{"formula": "adsorption system of HfF4 on hydroxylated ZrO2(-111) (monoclinic phase), 4.5 bridging OH nm^-2", "case": "coverage 0.75 per nm², intact", "xc": "r2SCAN+rVV10", "remark": "a bond of the surface opens", "shortest bond from adsorbate F to surface Zr [Å]": 2.19, "shortest bond from adsorbate Hf to surface O [Å]": 2.14, "shortest hydrogen bond (O-H···F, from the surface's H to the acceptor) [Å]": 1.78, "largest change in Hf-F bond length on adsorption [Å]": 0.155}
{"formula": "HF adsorbate on a clean ZrN(100) substrate", "case": "coverage 0.73 per nm², reacted: split into F (on Zr) and H (on Zr), 1 F-H bond opened", "xc": "rev-vdW-DF2", "shortest bond from adsorbate F to surface Zr [Å]": 1.97}